DFT results

Task: estimate the HISS result for Ta3TiC2 (P3m1, no. 156).
Answer: theoretical band gap 0.0 eV

Q: What does SevenNet-0 (machine-learned potential) give for SnLiAs (R-3m, no. 166)?
A: The volume is 23 Å³ per atom.